{"formula": "ordered Sn₀.₅Si₀.₅O₂", "sg": "F4̄3m, #216", "xc": "PBE", "average electron effective mass [m_0]": 0.47}
{"formula": "GaAl₂InSe₆", "case": "two-dimensional crystal, +3.6% biaxial strain in its plane", "xc": "PBE+D3(BJ)", "harmonic mean of the directional hole effective masses [m_0]": 0.626}
{"formula": "PtTiSi₂", "sg": "Pmn2₁, #31", "xc": "PBE", "electronic density of states near the Fermi level (within about 0.2 eV) [states/eV per atom]": 0.439}
{"formula": "RuHfN₂", "sg": "P6̄m2, #187", "xc": "LDA", "E_f [eV per atom]": -0.6}
{"formula": "HgS", "sg": "P6₃/mmc, #194", "xc": "PBE", "electronic density of states near the Fermi level (within about 0.2 eV) [states/eV per atom]": 0.196, "average vF [10⁵ m/s]": 4.225}
{"formula": "ZnCd₂S₂Se", "sg": "I4̄m2, #119", "xc": "PBEsol", "average volume per atom [Å³ per atom]": 24}
{"formula": "Cd2AsCl", "sg": "R3m", "case": "+1.6% biaxial strain in the (0001) plane", "xc": "WC", "average volume per atom [Å³ per atom]": 28}
{"formula": "beta-tridymite SiO₂", "sg": "P6₃/mmc, #194", "case": "-3% uniaxial strain along [1-100]", "xc": "non-SCC DFTB (tight binding)", "E_strained − E_unstrained [meV atom⁻¹]": 7.059, "tension-positive uniaxial stress [GPa]": -4.558}
{"formula": "Ti₂ZrSnO₈", "sg": "Pmm2, #25", "case": "at 9 GPa", "xc": "rigid-ion Morse (force field)", "average volume per atom [Å³ per atom]": 11}
{"formula": "Sn₂CuAu", "sg": "Pnnm, #58", "case": "-1% uniaxial strain along [001]", "xc": "PBE", "lattice parameter a [Å]": 5.331, "cell parameter along the b axis [Å]": 7.462, "c [Å]": 4.349, "D_calc [g/cm3]": 9.560, "mean distance to the closest neighbouring atom [Å]": 2.719, "minimum first-shell coordination distance d_min of Au [Å]": 2.665}
{"formula": "GaIn₃Se₂S₂", "sg": "P3m1, #156", "xc": "PBE+D3(BJ)", "C13 [GPa]": 12.52, "C33 [GPa]": 35.20, "C44 [GPa]": 10.19}
{"formula": "spinel Cr₂FeO₄", "case": "+2% biaxial strain in the (001) plane", "xc": "MACE-MPA-0 (machine-learned potential)", "E_strained − E_unstrained [meV atom⁻¹]": 5.307, "avg. in-plane stress (+ = tension) [GPa]": 3.915}